Calculations on tetragonal CsRb2TcO4 (I-42m, tetragonal) with DFT (PBEsol) yield an elastic constant C44 of 8.04 GPa, an isotropic Poisson ratio (VRH) of 0.347, a longitudinal wave velocity of the polycrystalline aggregate of 3.093 km s⁻¹, an aggregate shear-wave velocity VS of 1.498 km s⁻¹ and a θD from elastic constants of 180.7 K.

With DFT (PBEsol), we obtain for cubic ZrSi5N8 (F-43m, cubic) an elastic constant C44 of 181.6 GPa, an isotropic Poisson ratio (VRH) of 0.283, a longitudinal wave velocity of the polycrystalline aggregate of 10.10 km s⁻¹, an aggregate shear-wave velocity VS of 5.555 km s⁻¹ and a θD from elastic constants of 879.7 K.

With PET-OMat-S (machine-learned potential), we obtain for tetragonal Nb2Ni (I4/mcm, tetragonal) an elastic constant C44 of 59.11 GPa, an isotropic Poisson ratio (VRH) of 0.358, a longitudinal wave velocity of the polycrystalline aggregate of 5.548 km s⁻¹, an aggregate shear-wave velocity VS of 2.609 km s⁻¹ and a θD from elastic constants of 348.6 K.

Calculations on Al3MoRu2 (P4/mmm) with SevenNet-0 (machine-learned potential) yield an elastic constant C44 of 68.00 GPa, an isotropic Poisson ratio (VRH) of 0.383, a longitudinal wave velocity of the polycrystalline aggregate of 5.599 km s⁻¹, an aggregate shear-wave velocity VS of 2.435 km s⁻¹ and a θD from elastic constants of 338.1 K.

Calculations on rhombohedral MnNi7 (R-3m, rhombohedral) with DFT (r2SCAN) (remark: doubtful) yield an elastic constant C44 of 84.82 GPa, an isotropic Poisson ratio (VRH) of 0.291, a longitudinal wave velocity of the polycrystalline aggregate of 6.056 km s⁻¹, an aggregate shear-wave velocity VS of 3.287 km s⁻¹ and a θD from elastic constants of 493.0 K.

With PET-OMat-S (machine-learned potential), we obtain for FePd4Ni4 (I4/mmm) an elastic constant C44 of 99.36 GPa, an isotropic Poisson ratio (VRH) of 0.296, a longitudinal wave velocity of the polycrystalline aggregate of 4.703 km s⁻¹, an aggregate shear-wave velocity VS of 2.530 km s⁻¹ and a θD from elastic constants of 357.0 K.

With DFT (PBEsol), we obtain for tetragonal Ag2FeCuAs2O8 (P-4, tetragonal) an elastic constant C44 of 19.85 GPa, a maximum spin magnetic moment on a single atom of 3.508 μ_B, an isotropic Poisson ratio (VRH) of 0.353, a longitudinal wave velocity of the polycrystalline aggregate of 4.014 km s⁻¹, an aggregate shear-wave velocity VS of 1.911 km s⁻¹ and a θD from elastic constants of 267.3 K.

With SevenNet-0 (machine-learned potential), we obtain for tetragonal La4TiTeSe2 (I4/mmm, tetragonal) an elastic constant C44 of 3.85 GPa and an isotropic Poisson ratio (VRH) of 0.371.

Calculations on rhombohedral Ta6C3N (R3, rhombohedral) with PET-MAD-S 1.6 (machine-learned potential) yield an elastic constant C44 of 120.1 GPa, an isotropic Poisson ratio (VRH) of 0.307, a longitudinal wave velocity of the polycrystalline aggregate of 5.010 km s⁻¹, an aggregate shear-wave velocity VS of 2.643 km s⁻¹ and a θD from elastic constants of 377.1 K.

With hybrid DFT (HSE06), we obtain for L12 UIr3 an elastic constant C44 of 157.8 GPa, an isotropic Poisson ratio (VRH) of 0.290, a longitudinal wave velocity of the polycrystalline aggregate of 4.954 km s⁻¹, an aggregate shear-wave velocity VS of 2.695 km s⁻¹ and a θD from elastic constants of 355.3 K. As measured, UIr3 (Pm-3m) has a Debye temperature of 293 K (AuCu3 type, polycrystal, calorimetric, low-temperature specific heat).

With PET-OMAD-S (machine-learned potential), we obtain for rhombohedral ordered GaP0.4As0.4Sb0.2 (R3m, rhombohedral) an elastic constant C44 of 31.87 GPa, an isotropic Poisson ratio (VRH) of 0.267, a Vickers hardness predicted by an empirical model of 5.422 GPa, a longitudinal wave velocity of the polycrystalline aggregate of 4.756 km s⁻¹, an aggregate shear-wave velocity VS of 2.682 km s⁻¹ and a θD from elastic constants of 313.7 K.

With MACE-MPA-0 (machine-learned potential), we obtain for hexagonal Ti4AlC2O (P-6m2, hexagonal) (on the lattice of Ti4GaC2O) an elastic constant C44 of 71.03 GPa, an isotropic Poisson ratio (VRH) of 0.257, a longitudinal wave velocity of the polycrystalline aggregate of 7.759 km s⁻¹, an aggregate shear-wave velocity VS of 4.438 km s⁻¹ and a θD from elastic constants of 643.8 K.

With SevenNet-l3i5 (machine-learned potential), we obtain for hexagonal PuIn2 (P6/mmm, hexagonal) (remark: not the ground state) an elastic constant C44 of 11.12 GPa and an isotropic Poisson ratio (VRH) of 0.449.

Calculations on rhombohedral ordered HgSe0.8Te0.2 (R3m, rhombohedral) with SevenNet-0 (machine-learned potential) yield an elastic constant C44 of 7.60 GPa, an isotropic Poisson ratio (VRH) of 0.401, a longitudinal wave velocity of the polycrystalline aggregate of 2.607 km s⁻¹, an aggregate shear-wave velocity VS of 1.059 km s⁻¹ and a θD from elastic constants of 112.4 K.

With PET-OMat-S (machine-learned potential), we obtain for CoCu (P-3m1) an elastic constant C44 of 54.87 GPa, an isotropic Poisson ratio (VRH) of 0.318, a longitudinal wave velocity of the polycrystalline aggregate of 5.337 km s⁻¹, an aggregate shear-wave velocity VS of 2.759 km s⁻¹ and a θD from elastic constants of 409.6 K.

With PET-OMat-S (machine-learned potential), we obtain for trigonal BaCdIrZn6 (P3m1, trigonal) an elastic constant C44 of 17.99 GPa, an isotropic Poisson ratio (VRH) of 0.386, a longitudinal wave velocity of the polycrystalline aggregate of 3.048 km s⁻¹, an aggregate shear-wave velocity VS of 1.311 km s⁻¹ and a θD from elastic constants of 163.9 K.